DFT results

AgAu2Ge2Si3P6 (112) (#121); r²SCAN (remark: may be polar); γ_surf 0.98 J/m^2
Na2W2O5N (001) (#123); r²SCAN; γ_surf 0.94 J/m^2
Cs6Al4O8(O2) (#44), (301) slab; r²SCAN; γ_surf 0.46 J/m^2
SiP (130) (#87); r²SCAN (remark: perhaps lowered by a distortion); γ_surf 0.96 J/m^2
intermetallic MgPdSn (110) (#216); GGA-PBEsol; γ_surf 1.02 J/m^2
aluminum hafnium sulfide Al2HfS4 (#156), (11-20) slab; r2SCAN+rVV10; γ_surf 1.03 J/m^2
molybdenum selenide MoSe2 (#187), (11-28) slab; r2SCAN+rVV10; γ_surf 1.03 J/m^2
K2ZnSiS4 (001) (#70); r²SCAN; γ_surf 0.08 J/m^2